Calculated properties

MgO [Fm-3m], Hf substituting for Mg, 1 in 27
functional: DFT (LDA)
remark: doubtful: it includes the strain energy of another functional's geometry
ΔE_sub: 4.6 eV

CdSiP2 [I-42d], Ni substituting for Si, 1 in 8
functional: DFT (r2SCAN)
ΔE_sub: 2.0 eV

NiCo5S8 [F-43m, #216], Au-for-Ni substitution (Au_Ni), 1-in-4 replacement
functional: DFT (r2SCAN)
ΔE_sub: 1.3 eV

Sr3V2O8 [R-3m], P substituting for V, 1 in 8
functional: DFT (LDA)
remark: doubtful: it includes the strain energy of another functional's geometry
ΔE_sub: -0.6 eV

Ta4WSe10, Sb substituting for Ta (site 4 of 4) in a sheet, 1 in 8
functional: DFT (PBEsol)
ΔE_sub: 3.2 eV

Ca3Ag2Al9 [C2/m], Hg substituting for Al (8-fold site), 1 in 18
functional: DFT (LDA)
remark: doubtful: it includes the strain energy of another functional's geometry
ΔE_sub: -0.3 eV

WC-type TaN, Ba-for-Ta substitution (Ba_Ta), 1-in-18 replacement
functional: DFT (PBEsol)
ΔE_sub: 7.7 eV

InSnO4 [I-4m2, #119], Ge-for-Sn substitution (Ge_Sn), 1-in-5 replacement
functional: PET-MAD-S 1.6 (machine-learned potential)
ΔE_sub: 0.2 eV

Ti4InSiC2 [P-6m2], B substituting for C, 1 in 8
functional: DFT (PBEsol)
ΔE_sub: 1.2 eV

Pd6BaSb4 [P-6m2, #187], Ge-for-Sb substitution (Ge_Sb) (9-fold site), 1-in-12 replacement
functional: r2SCAN+SOC
ΔE_sub: 0.2 eV

Pd4Pt2B [Fddd, #70], Fe-for-Pd substitution (Fe_Pd), 1-in-16 replacement
functional: DFT (PBEsol)
ΔE_sub: 0.1 eV

GdNiAl4Ge2 [R-3m], Sn substituting for Ge, 1 in 8
functional: hybrid DFT (HSE06)
remark: doubtful: it includes the strain energy of another functional's geometry
ΔE_sub: 0.8 eV